Formula  System  Functional  Remark  Result
H3O⁺-promoted hydrolysis in water of the Sn-O bond in SnF3-OSi(OH)3, a cluster model of tin silicate  reactants plus 3 explicit H2O, etchant conc. 1 M, hydrolysis route  r2SCAN-D4/SMD//B3LYP-D4  this method missed its lab check; the metal has fewer neighbors than in many solids, so may react far more easily than its film; the metal may hold too few waters; ωB97M-V's barriers on metals are below measured ones; forms with a further bridge, which can be much lower, were left out  Gibbs energy of activation at 25 °C taken as the largest increase from the reactants or any preceding minimum 50.6 kJ mol⁻¹; log10 k (Eyring, per bond, k in s⁻¹, 25 °C, 1 M etchant) 3.9
the aqueous cleavage of the Si-N bond of Si(NHSiH3)2F-NHSiH3 (a cluster model of silicon nitride) by water (helped by H2SO4)  3 further explicit waters, etchant at 1 mol/L, its parts already together, associative path  ωB97M-V/SMD//B3LYP-D4  this method missed its lab check; another of the molecules may react from a side branch more easily; ωB97M-V's Si-N barriers are far below those from measured etch rates  ΔG‡ at 25 °C (maximum rise in G from the reactants or any prior on- or off-path minimum) 34.8 kJ mol⁻¹; lg(k/s⁻¹) per bond from Eyring theory at 25 °C and c(preassociated etchant) = 1 mol/L 6.7
aqueous Ga-As scission with HCl as the etching species (Ga(OH)2(H2O)-AsH2 cluster for GaAs)  route starting with metal binding of the new group, in 1 M pre-associated etchant with 3 extra explicit solvent waters  ωB97M-V/C-PCM//B3LYP-D4  this method missed its lab check; the metal has fewer neighbors than in many solids, so may react far more easily than its film; the metal may hold too few waters; ωB97M-V's barriers on metals are below measured ones  Gibbs energy of activation at 25 °C taken as the largest increase from the reactants or any preceding minimum 93.3 kJ mol⁻¹; lg(k/s⁻¹) per bond from Eyring theory at 25 °C and c(preassociated etchant) = 1 mol/L -3.6
Si-N cleavage reaction in the SiN_x wet etch by aqueous HF (model cluster Si(NH2)2(OH)-NHSiH3)  no additional explicit H2O molecules, 1 mol/L etchant, associative route  LC-ωPBE-D3(BJ)/SMD//B3LYP-D4  this method missed its lab check; probably overstates the barrier, as another protonated group would leave first; ωB97M-V's Si-N barriers are far below those from measured etch rates  Gibbs energy of activation at 25 °C taken as the largest increase from the reactants or any preceding minimum 113.9 kJ mol⁻¹; log10 k (Eyring, per bond, k in s⁻¹, 25 °C, 1 M etchant) -7.2
wet chemical oxidation of the Si-Si bond of SiF3-SiH2F (Si cluster model) with aqueous H2O2  extra explicit H2O: 3, etchant: 1 mol/L, reaction type: multistep oxidation  LC-ωPBE-D3(BJ)/SMD//B3LYP-D4  this method missed its lab check  Gibbs energy of activation at 25 °C taken as the largest increase from the reactants or any preceding minimum 59.5 kJ mol⁻¹; log10 k (Eyring, per bond, k in s⁻¹, 25 °C, 1 M etchant) 2.4
the aqueous cleavage of the Ge-O bond of Ge(GeH3)2(OH)-OGeH3 (a cluster model of germanium's native oxide) by H3PO4  3 further explicit waters, etchant at 1 mol/L, associative path  r2SCAN-D4/SMD//B3LYP-D4  this method missed its lab check  Gibbs energy of activation at 25 °C taken as the largest increase from the reactants or any preceding minimum 40.1 kJ mol⁻¹; log10 k (Eyring, per bond, k in s⁻¹, 25 °C, 1 M etchant) 5.8
neutral aqueous hydrolysis of SiF3–OSiH3 (a cluster mimicking SiO2) at the Si–O bond  A-type (associative) path, +1 explicit H2O, neat water  LC-ωPBE-D3(BJ)/SMD//B3LYP-D4  this method missed its lab check  Gibbs energy of activation at 25 °C taken as the largest increase from the reactants or any preceding minimum 52.3 kJ mol⁻¹; common logarithm of the transition-state theory (TST) rate per bond per second in pure water at 25 °C 3.6
the aqueous cleavage of the Ge-O bond of Ge(SiH3)3-OH (a cluster model of SiGe) by HCl  3 further explicit waters, etchant at 1 mol/L, its parts already together, an alternative to the lowest path found, direct path with no adduct  LC-ωPBE-D3(BJ)/SMD//B3LYP-D4  this method missed its lab check  Gibbs energy of activation at 25 °C taken as the largest increase from the reactants or any preceding minimum 22.4 kJ mol⁻¹
the aqueous cleavage of the Si-N bond of Si(OH)2F-NHSiH3 (a cluster model of silicon nitride) by HF with HCl  3 further explicit waters, etchant at 1 mol/L, its parts already together, associative path  ωB97M-V/C-PCM//B3LYP-D4  this method missed its lab check; ωB97M-V's Si-N barriers are far below those from measured etch rates  Gibbs energy of activation at 25 °C taken as the largest increase from the reactants or any preceding minimum 29.8 kJ mol⁻¹; lg(k/s⁻¹) per bond from Eyring theory at 25 °C and c(preassociated etchant) = 1 mol/L 7.6
aqueous oxidation of the Si-Si bond of SiH3-SiH3 (a cluster model of silicon) by H2O2 with HCl  3 extra explicit H2O, preassociated etchant at 1 mol/L, multistep oxidation  PBE0-D3(BJ)/SMD//B3LYP-D4  this method missed its lab check; the vibrations don't confirm a saddle  Gibbs energy of activation at 25 °C taken as the largest increase from the reactants or any preceding minimum 136.5 kJ mol⁻¹; lg(k/s⁻¹) per bond from Eyring theory at 25 °C and c(preassociated etchant) = 1 mol/L -11.1
GeF3-OSi(OH)3 + OH⁻ reaction in water (Ge–O bond breaking, Ge silicate cluster model)  1 M etchant, 3 more waters treated explicitly, associative channel  ωB97M-V/C-PCM//B3LYP-D4  this method missed its lab check  Gibbs energy of activation at 25 °C taken as the largest increase from the reactants or any preceding minimum 45.9 kJ mol⁻¹; log10 k (Eyring, per bond, k in s⁻¹, 25 °C, 1 M etchant) 4.8
the aqueous cleavage of the Si-N bond of Si(NHSiH3)2(NH2)-NH2 (a cluster model of silicon nitride) by HF with H3PO4  3 further explicit waters, etchant at 1 mol/L, its parts already together, associative path  r2SCAN-D4/SMD//B3LYP-D4  this method missed its lab check; ωB97M-V's Si-N barriers are far below those from measured etch rates  Gibbs energy of activation at 25 °C taken as the largest increase from the reactants or any preceding minimum 43.1 kJ mol⁻¹; lg(k/s⁻¹) per bond from Eyring theory at 25 °C and c(preassociated etchant) = 1 mol/L 5.2
the aqueous cleavage of the Mo-N bond of MoO2(OH)-NHMoO2OH (a cluster model of the oxidised surface of a nitride of Mo) by F⁻  3 further explicit waters, etchant at 1 mol/L, a path on which the metal first binds the new group  ωB97M-V/SMD//B3LYP-D4  this method missed its lab check; the metal has fewer neighbors than in many solids, so may react far more easily than its film; the metal may hold too few waters; ωB97M-V's barriers on metals are below measured ones; forms with a further bridge, which can be much lower, were left out  Gibbs energy of activation at 25 °C taken as the largest increase from the reactants or any preceding minimum 27.0 kJ mol⁻¹; log10 k (Eyring, per bond, k in s⁻¹, 25 °C, 1 M etchant) 8.1
aqueous oxidation of the Si-B bond of Si(OH)3-BH3⁻ (a cluster model of boron-doped silicon) by H2O2  1 M etchant, 3 extra explicit solvent waters, competing path to the lowest found, oxidation in multiple steps  LC-ωPBE-D3(BJ)/SMD//B3LYP-D4  this method missed its lab check  Gibbs energy of activation at 25 °C taken as the largest increase from the reactants or any preceding minimum 170.9 kJ mol⁻¹
Si–N bond cleavage by aqueous HF2⁻ in the silicon nitride cluster model SiF3-N(SiH3)2  1 M etchant, 6 more waters treated explicitly, associative channel  r2SCAN-D4/SMD//B3LYP-D4  this method missed its lab check; rough, as its top isn't a saddle; ωB97M-V's Si-N barriers are far below those from measured etch rates  Gibbs energy of activation at 25 °C taken as the largest increase from the reactants or any preceding minimum 39.2 kJ mol⁻¹; log10 k (Eyring, per bond, k in s⁻¹, 25 °C, 1 M etchant) 5.9
Si–H bond of SiH(GeH3)2–H, a SiGe cluster model, cleaved by water with H3PO4 assisting, in water  direct reaction in 1 M etchant without forming an adduct, 3 extra explicit solvent waters  ωB97M-V/SMD//B3LYP-D4  this method missed its lab check  Gibbs energy of activation at 25 °C taken as the largest increase from the reactants or any preceding minimum 139.3 kJ mol⁻¹; log10 k (Eyring, per bond, k in s⁻¹, 25 °C, 1 M etchant) -11.6; per-bond log_10(k_TST/L mol⁻¹ s⁻¹) at 25 °C in the dilute limit -11.6
the aqueous cleavage of the Si-O bond of Si(OSiH3)(CH3)2-OSiH3 (a cluster model of a low-k organosilicate) by acid hydrolysis with H3O⁺  3 further explicit waters, etchant at 1 mol/L, an alternative to the lowest path found, associative path  LC-ωPBE-D3(BJ)/SMD//B3LYP-D4  this method missed its lab check; probably too high, as the hydronium must stay beside the bond  Gibbs energy of activation at 25 °C taken as the largest increase from the reactants or any preceding minimum 91.9 kJ mol⁻¹
HF-induced splitting of ZrF3-OZr(OH)3 (ZrO2 model cluster) at its Zr–O bond with H3O⁺ as co-reactant under aqueous conditions  microsolvated by 3 additional waters, etchant at 1 mol L⁻¹ with its components already associated, alternative to the lowest-energy path found, new group first adds to the metal  ωB97M-V/C-PCM//B3LYP-D4  this method missed its lab check; the metal has fewer neighbors than in many solids, so may react far more easily than its film; the metal may hold too few waters; ωB97M-V's barriers on metals are below measured ones; forms with a further bridge, which can be much lower, were left out  Gibbs energy of activation at 25 °C taken as the largest increase from the reactants or any preceding minimum 41.2 kJ mol⁻¹
Si-Cl acid hydrolysis of Si(SiH3)3-Cl with H3O⁺ (halogen-etched Si cluster model, aqueous)  +1 explicit H2O, [etchant] = 1 M, direct attack, no adduct formed  LC-ωPBE-D3(BJ)/SMD//B3LYP-D4  this method missed its lab check; rough, as its top isn't a saddle; with so few waters the barrier may be far off  Gibbs energy of activation at 25 °C taken as the largest increase from the reactants or any preceding minimum 119.0 kJ mol⁻¹; log10 k (Eyring, per bond, k in s⁻¹, 25 °C, 1 M etchant) -8.1
breaking of the Si-C bond by H2O attack on Si(OH)3-CH3 (a molecular model of low-k organosilicate) in aqueous media  no further explicit waters, etchant at 1 mol/L, an alternative to the lowest path found, dissociative path  ωB97M-V/C-PCM//B3LYP-D4  this method missed its lab check  Gibbs energy of activation at 25 °C taken as the largest increase from the reactants or any preceding minimum 236.5 kJ mol⁻¹
H2SO5-induced oxidation in water of the Ge–Si linkage in a GeH(SiH3)(OH)–SiH3 cluster representing SiGe  +3 explicit H2O, [etchant] = 1 mol/L, preassociated, alternative to the lowest path, stepwise oxidation  PBE0-D3(BJ)/SMD//B3LYP-D4  this method missed its lab check; ωB97M-V's barriers for Ge and SiGe are far above those from measured etch rates  Gibbs energy of activation at 25 °C taken as the largest increase from the reactants or any preceding minimum 78.4 kJ mol⁻¹
aqueous oxidation of the Ge-Si bond of Ge(OH)2-Si on an edge of a ten-atom cage cut from silicon and capped with H, as on a (100) face, with Si elsewhere (a cluster model of SiGe) by peracetic acid  1 M etchant, 3 extra explicit solvent waters, competing path to the lowest found, oxidation in multiple steps  ωB97M-V/SMD//B3LYP-D4  this method missed its lab check; probably too high, as this functional overestimates saddles with a long O-O bond; ωB97M-V's barriers for Ge and SiGe are far above those from measured etch rates  Gibbs energy of activation at 25 °C taken as the largest increase from the reactants or any preceding minimum 92.8 kJ mol⁻¹
Si-N bond-breaking reaction in wet etching of silicon nitride by aqueous F⁻ (cluster model SiF3-NHSiH3)  1 M etchant, 4 more waters treated explicitly, associative channel  DLPNO-CCSD(T)/CBS//B3LYP-D4 plus ωB97M-V/SMD solvation  this method missed its lab check; ωB97M-V's Si-N barriers are far below those from measured etch rates  Gibbs energy of activation at 25 °C taken as the largest increase from the reactants or any preceding minimum 52.5 kJ mol⁻¹; log10 k (Eyring, per bond, k in s⁻¹, 25 °C, 1 M etchant) 3.6
Ti–N bond cleavage in Ti(OH)3-NHTi(OH)3 (a cluster model of an oxidized titanium nitride surface) by OH⁻ in aqueous solution  reactants plus 3 explicit H2O, etchant conc. 1 M, hydrolysis route  LC-ωPBE-D3(BJ)/SMD//B3LYP-D4  this method missed its lab check; the metal has fewer neighbors than in many solids, so may react far more easily than its film; the metal may hold too few waters; ωB97M-V's barriers on metals are below measured ones; forms with a further bridge, which can be much lower, were left out  Gibbs energy of activation at 25 °C taken as the largest increase from the reactants or any preceding minimum 21.1 kJ mol⁻¹; log10 k (Eyring, per bond, k in s⁻¹, 25 °C, 1 M etchant) 9.1